First-principles data

Task: estimate the DFT-r2SCAN result for monoclinic KMoSbO5 (P21/c, No. 14).
Answer: K0 28 GPa

Q: What does DFT-r2SCAN give for CaYNi2As2 (P-3m1)?
A: The minimum nickel–arsenic bond distance d_min is 2.32 Å, the minimum yttrium–nickel bond distance d_min is 3.00 Å and the minimum calcium–arsenic bond distance d_min is 3.09 Å.

Q: What does DFT-r2SCAN give for monoclinic Rb3K2PuO6 (C2/m, No. 12)?
A: The calculated smallest valence-to-conduction band separation at the same k-point is 2.43 eV and the calculated band gap including spin-orbit coupling is 1.76 eV.

Q: What does DFT-r2SCAN give for rhombohedral Ba2Pt6GaP (R-3m, No. 166)?
A: The resistivity–mean free path product along the worst axis is 137 ×10⁻¹⁶ Ω m².

Task: estimate the r2SCAN+rVV10 result for monoclinic C9H17NO3 (P21, No. 4).
Answer: ⟨q_Bader⟩(C) 0.39 e, ⟨q_Bader⟩(H) 0.09 e, ⟨q_Bader⟩(O) -1.26 e and ⟨q_Bader⟩(N) -1.30 e

Q: What does DFT-r2SCAN give for half-Heusler MgPdSb?
A: The average interband contribution to Im(ε) in the 800–2500 nm range is 8.5.

Q: What does DFT-r2SCAN give for scheelite-type calcium tungstate?
A: The ⟨q_Bader⟩(Ca) is 1.67 e, the ⟨q_Bader⟩(W) is 3.00 e and the ⟨q_Bader⟩(O) is -1.17 e.

Q: What does DFT-r2SCAN give for orthorhombic ordered Hf1.5Zr0.5Si (Fmm2, No. 42) (remark: metallic, and in good metals electrons carry most of the heat)?
A: The B/G is 1.36, the longitudinal speed of sound is 5.32 km s⁻¹, the transverse speed of sound is 3.24 km s⁻¹, the mean sound velocity vm is 3.58 km s⁻¹, the Debye temp. is 401 K and the κph,min is 0.93 W m-1 K-1.

Task: estimate the DFT-r2SCAN result for Ca4AuAl (P21/m).
Answer: unscreened intraband plasma energy 2.35 eV, minimum principal-axis bare plasma energy ħω_p,min 2.03 eV, position of the lowest plasmon resonance 10.46 eV, localised surface plasmon Q factor (−ε1/ε2) for 633 nm light 0.77, solar absorptance αs (opaque) 36 % and daylight transmission at 10 nm thickness 40 %

Q: What does r2SCAN+U give for NaUO2Cl2 (Amm2)?
A: The largest local spin moment inside an integration sphere is 0.91 Bohr magnetons.

Q: What does r2SCAN+rVV10 give for Sr3Ag2Sb4 (C2/m)?
A: The average Bader volume per Sr atom is 20.6 Å3, the average Bader volume per Ag atom is 22.9 Å3 and the average Bader volume per Sb atom is 38.5 Å3.

Task: estimate the DFT-r2SCAN result for hexagonal Sc3Co2In4 (P-6, No. 174).
Answer: calculated band gap Eg 0.0 eV